Simulation summary

fluorinated monoclinic HfO₂(001) with 7.6 × 10¹⁴ bridging F atoms/cm², F atom (in C5HF6O2; bonded to C, and to Hf of the surface) of reacted hexafluoroacetylacetone (enol) (split into C5HF6O2 (on Hf) and H (on O)), coverage 0.95 per nm² by r²SCAN ΔSCF on r²SCAN+rVV10 geometries (remark: its lab check passed, but had no case like this; one of several forms of this termination; the surface is metastable, as it has a lower form; other products may be lower) => BE(F 1s) relative to E_vac of the surface prior to adsorption (single-line experimental calibration) 694.06 eV
diamond cubic Si (space group Fd-3m), B on Si's site next to Ga on Si's site, net spin 1 μB at charge -1 and 0 μB at charge -2 by HSE06 (remark: the pair isn't bound at some charges; from an extrapolated curve; such values missed their lab check) => Franck–Condon relaxation energy in charge state -1 after a vertical transition from charge state -2 0.14 eV, mean number of phonons emitted (Huang–Rhys factor) on relaxing in charge state -1 from the charge -2 geometry 5.9
AlN (aluminium nitride), Nᵢ-Sc_Al associate, charge +2, spin 1/2, about Cs symmetry, nucleus: Sc with 6 N at 2.00 to 2.34 Å, part of the defect, 2.33 Å from the atom with the most spin by HSE06 (remark: transition-metal guests' couplings missed their lab check) => isotropic component of the ⁴⁵Sc hyperfine interaction -14.4 MHz, (A_∥ − a_iso)/2 for the ⁴⁵Sc nucleus 1.25 MHz
gas-phase dissociative ionization e⁻ + Y(NH2)(OEt)2 → Y(NH2)(OEt) + OEt⁺ (rearranged) + 2 e⁻ by r²SCAN-D4//ωB97X-D3(BJ) (remark: not checked against measurements) => E_th (thermochemical, 0 K) 11.00 eV
Pd adatom on freestanding monolayer 1T-ZrSe₂ by rev-vdW-DF2 => equilibrium charge state at midgap 0.00 e
the aqueous cleavage of the Ge-Ge bond of Ge(GeH3)(OH)2-GeH3 (a cluster model of germanium) by HF2⁻, 6 further explicit waters, etchant at 1 mol/L, associative path by r²SCAN-D4/SMD//B3LYP-D4 (remark: this method missed its lab check) => ΔG of the reactant complex vs. separated reactants (25 °C) 15.1 kJ mol⁻¹, Gibbs free energy of the first transition state (Ge-F bond formation and 2 H transfers) relative to the separated reactants at 25 °C 51.4 kJ mol⁻¹, ΔG(INT1, adduct) at 25 °C relative to separated reactants 39.6 kJ mol⁻¹, Gibbs energy change from the separated reactants to transition state 2 (Ge–Ge bond scission) at 25 °C 114.9 kJ mol⁻¹, second-intermediate free energy referenced to the free reactants (bond broken, entering group bonded to the centre, 25 °C) 105.5 kJ mol⁻¹, relative Gibbs energy of the post-reaction complex (25 °C, separated reactants as zero) 9.8 kJ mol⁻¹
gas-phase dissociative ionization e⁻ + La(OEt)3 → La(OEt)2⁺ + OEt + 2 e⁻ by ωB97M-V//ωB97X-D3(BJ) (remark: not checked against measurements; a structure keeps a stray imaginary mode) => E_th (thermochemical, 0 K) 9.30 eV
HfSiO₄ (hafnium(IV) silicate) (space group I4₁/amd, no. 141), Hᵢ-F_O associate, charge -1, spin 1/2, about C1 symmetry, nucleus: Si with 1 H at 1.47 Å, 3 O at 1.65 to 1.67 Å and 1 F at 1.98 Å, 3.59 Å from the atom with the most spin by DD-PBE0 on HSE06 geometries (remark: this charge is never the stable one) => N↑ − N↓ in the atom's Voronoi cell 0.019 electrons